Calculated properties

| Compound | Space group | Case | Functional | Remark | Formation energy from the elements [eV atom⁻¹] |
|---|---|---|---|---|---|
| NbW₂S₄Se₂ | Cm | 2D slab, number of layers: 1 | PET-OMat-S (machine-learned potential) | doubtful: it includes the strain energy of another functional's geometry | -0.83 |
| Ta₃AlSi₂C₅ | Cm | - | DFT-PBEsol | - | 0.06 |
| LiCa₂Mg₂B₃N₆ | Fmmm | - | DFT-r2SCAN | - | -1.14 |
| BaPSe₃ | P2₁/c | - | MACE-MPA-0 (machine-learned potential) | - | -1.03 |